Calculated properties

* chlorine substituted for nickel at the Σ11 (113)[1-10] symmetrical tilt grain boundary in fluorite-structured NiSi2, 1 solute atom per 0.72 nm²: DFT (PBEsol) (remark: not checked against measurements; the solute relaxes over 1 Å off that site) ΔE_seg for the lowest-energy segregation site, bulk NiSi2 substitutional reference (negative = attractive) -2.37 eV